* zinc-blende SiC, Ga substituting for Si, 3C polytype, charge 0, spin 1/2, about C3v symmetry, nucleus: C with 4 Si at 1.88 to 1.89 Å, 6.31 Å from the atom with the most spin, mean of 3 alike: HSE06 ¹³C hyperfine tensor eigenvalue with the smallest absolute value 0.39 MHz, principal ¹³C hyperfine coupling constant of intermediate magnitude 0.42 MHz, ¹³C hyperfine tensor eigenvalue with the largest absolute value 5.70 MHz, core-polarization contribution to the ¹³C isotropic hyperfine coupling constant -1.95 MHz
* C [Fd-3m], Al on C's site next to Be on C's site, charge +1, spin 1, about C3v symmetry, nucleus: C with 3 C at 1.51 to 1.58 Å, 1 Be at 1.66 Å and 1 Al at 2.14 Å, 3.02 Å from the atom with the most spin, mean of 3 alike: HSE06 ¹³C hyperfine tensor eigenvalue with the smallest absolute value 1.66 MHz, principal ¹³C hyperfine coupling constant of intermediate magnitude 1.80 MHz, ¹³C hyperfine tensor eigenvalue with the largest absolute value 8.68 MHz, core-polarization contribution to the ¹³C isotropic hyperfine coupling constant -2.72 MHz